First-principles data

We ran DFT-PBEsol on Lu₃Co₂Zn in P4/mmm (using the Y₃Co₂Zn cell parameters) and found that its near-Fermi-level density of states (DOS, window half-width ≈ 0.2 eV) is 0.578 states/eV per atom, its DOS spin polarization near EF is 6.24 %, its modulus of rigidity (Hill average) is 42.33 GPa, its Hill-averaged Young's modulus is 104.4 GPa, its elastic stiffness c11 is 136.6 GPa and its elastic stiffness c12 is 26.69 GPa.